First-principles data

Calculations on substitutional P on Si sites at the (131) twin boundary of C54-TiSi2 (one solute atom per 0.73 nm², with a the shortest axis and c the longest) with RPBE (remark: not checked against measurements) yield a min E_seg vs. substitutional solute in bulk TiSi2 (E_seg < 0: segregation favored) of -0.10 eV.